amorphous oxide with a metal composition of In:Ga:Zn = 1:1:2, Zn atom (bonded to 4 O; 3.48 Å from the defect) at an O vacancy holding one H (charge -1; as H on metal; the missing O was bonded to 1 Ga and 2 Zn; nearest metals Zn at 1.6 Å, Ga at 1.7 Å, Zn at 2.1 Å, Zn at 3.2 Å and Ga at 3.3 Å); r2SCAN meta-GGA (remark: not checked against measurements; a learned potential made the glass; it may ionize in a larger cell; metals trap two of the electrons, and in HSE06 such forms are almost never as stable as charge +1; without the cell's charged background, about 0.2 eV higher per unit of positive charge; with the core hole its sign may differ); initial-state chemical shift of the Zn 1s binding energy from its mean in the defect-free film: -0.20 eV; change in the atom's initial-state Zn 1s binding energy on introducing the defect: 0.03 eV
amorphous In-Ga-Zn oxide (In:Ga:Zn = 2:3:1), Zn atom (bonded to 4 O; 2.96 Å from the defect) at an O vacancy (charge +2; the missing O was bonded to 1 In and 2 Ga; nearest metals Ga at 2.2 Å, In at 2.2 Å, Ga at 2.8 Å, Zn at 3.0 Å and In at 3.1 Å); r2SCAN meta-GGA (remark: not checked against measurements; a learned potential made the glass; without the cell's charged background, about 0.2 eV higher per unit of positive charge; with the core hole its sign may differ); initial-state chemical shift of the Zn 1s binding energy from its mean in the defect-free film: 0.18 eV; change in the atom's initial-state Zn 1s binding energy on introducing the defect: -0.12 eV
amorphous oxide with a metal composition of In:Ga:Zn = 5:1:3, Zn atom (bonded to 4 O and 1 H; to 4 O without the defect; 1.73 Å from the defect) at an O vacancy holding one H (charge -1; as H on metal; the missing O was bonded to 2 In and 2 Zn; nearest metals In at 1.6 Å, In at 2.0 Å, Zn at 2.1 Å, Zn at 3.2 Å and Zn at 3.5 Å); r2SCAN meta-GGA (remark: not checked against measurements; a learned potential made the glass; metals trap two of the electrons, and in HSE06 such forms are almost never as stable as charge +1; without the cell's charged background, about 0.2 eV higher per unit of positive charge; with the core hole its sign may differ); initial-state chemical shift of the Zn 1s binding energy from its mean in the defect-free film: 0.34 eV; change in the atom's initial-state Zn 1s binding energy on introducing the defect: 0.00 eV
indium zinc oxide (amorphous, 1 In per 3 Zn), Zn atom (bonded to 4 O; 3.93 Å from the defect) at an O vacancy holding one H (charge +1; as H on metal; the missing O was bonded to 4 Zn; nearest metals Zn at 1.9 Å, Zn at 2.0 Å, Zn at 2.0 Å, Zn at 3.0 Å and Zn at 3.5 Å); r2SCAN meta-GGA (remark: not checked against measurements; a learned potential made the glass; without the cell's charged background, about 0.2 eV higher per unit of positive charge; with the core hole its sign may differ); initial-state chemical shift of the Zn 1s binding energy from its mean in the defect-free film: -0.10 eV; change in the atom's initial-state Zn 1s binding energy on introducing the defect: 0.03 eV